First-principles data

monoclinic Pb₂SnF₈ [No. 12] was studied in DFT (r2SCAN), where its cell volume per atom equals 16.7 Å3/atom.

trigonal Ba₅Nb₄O₁₅ [No. 164] was studied in PET-MAD-S 1.6+D3(BJ) (machine-learned potential), where its lowest Γ-point phonon frequency excluding acoustic modes (imaginary reported as negative) equals 70.71 1/cm.

Within hybrid DFT (HSE06), tetragonal Ba₃PdO₄ [No. 139] is found to have a calculated lowest direct bandgap of 3.629 eV.

AlB2P2As [Imm2] was studied in N12, where its formation enthalpy equals -0.16 eV/atom.

Within HSE06+D3, α-O [No. 12] (under an applied pressure of 4.5 GPa) is found to have a calculated energy gap of 3.36 eV.

inverse perovskite Ca₃SnO was studied in rMS-RPBEl, where its formation enthalpy equals -1.54 eV/atom.

Within SevenNet-l3i5 (machine-learned potential), orthorhombic TaW₅ [No. 65] (-2.4% uniaxial deformation along [001]) is found to have a cell volume per atom of 16.3 Å3/atom.

tetragonal YTi₂Ga₄ [No. 139] was studied in DFT-LDA, where its calculated energy gap equals 0.00 eV.

CaBiBO4 [C2/m] was studied in DFT (PBEsol), where its static relative permittivity equals 23.1.

tetragonal Cs₅AuI₄ [No. 139] was studied in TASK, where its hole effective mass (harmonic mean over directions) equals 2.104 mₑ.

rhombohedral Ba₂CaB₂O₆ [No. 166] was studied in AFQMC, where its atomization energy per atom equals 6.237 eV/atom.

Within DFT-LDA, trigonal ordered Ge₀.₅SiSn₀.₅C [No. 156] (+5.4% shear deformation between [1-100] and [11-20]) is found to have an electronic DOS in a window of about ±0.2 eV centered on the Fermi energy of 0.142 states/eV per atom.

Within hybrid DFT (HSE06), trigonal CaMg₇O₈ [No. 156] is found to have a calculated energy gap of 5.02 eV.

rhombohedral Zr₂CO [No. 166] (+1% [0001] uniaxial strain, lateral dimensions fixed) was studied in hybrid DFT (HSE06), where its calculated energy gap equals 0.00 eV.

Within DFT (PBEsol), Y2NiPtC [P4/mmm] is found to have a lowest Γ-point phonon frequency excluding acoustic modes (imaginary reported as negative) of 19.56 1/cm, a phonon resistivity ρph perpendicular to c at T = 300 K of 36.74 μΩ·cm, a phonon-induced electrical resistivity in the c direction at 300 K of 16.71 μΩ·cm, an electron-phonon coupling strength λ of 0.419 and a conduction-electron mean free path at 300 K of 6.213 nm.

trigonal Co₅Pd [No. 164] (under an applied pressure of 5 GPa) was studied in DFT (PBEsol), where its cell volume per atom equals 11.0 Å3/atom.

cubic YInF₆ [No. 225] was studied in PET-MAD-S 1.6 (machine-learned potential) (remark: without LO-TO splitting), where its ω_max(Γ) equals 622 1/cm.

Within hybrid DFT (HSE06), rhombohedral ordered Sn₁.₅GeSi₀.₅N₄ [No. 160] is found to have a compression modulus of 233 GPa.

rhombohedral La₆MoO₁₂ [No. 148] was studied in DFT (PBEsol), where its compression modulus equals 132 GPa.

cubic Mg₃Ga [No. 221] was studied in DFT (r2SCAN), where its electronic DOS in a window of about ±0.2 eV centered on the Fermi energy equals 0.362 states/eV per atom, its avg. Fermi velocity vF equals 10.47 10⁵ m/s, its VRH shear modulus G equals 26.33 GPa, its E_Hill equals 66.80 GPa, its second-order elastic constant C11 equals 77.03 GPa and its second-order elastic constant C12 equals 33.68 GPa.

Within hybrid DFT (HSE06), InAl3AsSb3 [P3m1] (remark: without LO-TO splitting) is found to have an ω_max(Γ) of 354 1/cm.

Within DFT (r2SCAN), tetragonal CoTeO [No. 129] (remark: doubtful) is found to have an ω_max(Γ) of the simulation cell of 501.1 1/cm.

tetragonal Pt₄GaSn [No. 123] was studied in MACE-MPA-0 (machine-learned potential), where its compression modulus equals 150 GPa.

rhombohedral ZrNb₃O₆ [No. 148] was studied in MS1, where its electron effective mass m* equals 2.45 mₑ.

Within DFT (PBEsol), tetragonal ordered Cd₀.₇₅Zn₀.₂₅Se [No. 121] (remark: without LO-TO splitting) is found to have an ω_max(Γ) of 206 1/cm.

Within hybrid DFT (HSE06), rhombohedral InB₃As₄ [No. 160] (under an applied pressure of 10 GPa) is found to have a cell volume per atom of 15.2 Å3/atom.

trigonal Pb₂CdI₆ [No. 162] (-1.5% (0001) biaxial strain) was studied in rVV10, where its cell volume per atom equals 40.4 Å3/atom.

Within DFT (PBEsol), thortveitite-type Ca2As2O7 [C2/m] (remark: without LO-TO splitting) is found to have an ω_max(Γ) of 898 1/cm.

Within DFT (r2SCAN), K2Li2PtO4 [C2/m] (+1% uniaxial strain along [001]) is found to have a lowest Γ-point phonon frequency excluding acoustic modes (imaginary reported as negative) of 90.33 1/cm.

Within SCAN+rVV10, tetragonal MgGa₂Se₄ [No. 111] is found to have a formation enthalpy of -0.85 eV/atom.

orthorhombic SrNi₂Zn₂ [No. 69] was studied in AM05, where its cell volume per atom equals 17.1 Å3/atom.

Within DFT (PBEsol), tetragonal SrCu₂O₂ [No. 141] (remark: without LO-TO splitting) is found to have an ω_max(Γ) of 610 1/cm.